First-principles data

According to r²SCAN+rVV10, the band of the Si-O stretch of OH bonded to Si (mixed with the bend of OH bonded to Si; motion of the slab's own bonds; 9 modes per cell) at the reacting site before the step O-H* + Hf(OiPr)4 → O-Hf(OiPr)3* + iPrOH on low-cristobalite SiO2(101) (single-silanol coverage: 4.9 nm⁻²) (computational cell 1.6 nm² in area) (remark: such values missed their lab check in r2SCAN+rVV10) has an intensity-weighted band center in the harmonic approximation of 920 cm⁻¹ and a harmonic wavenumber after deuteration (H → D) of 866 cm⁻¹.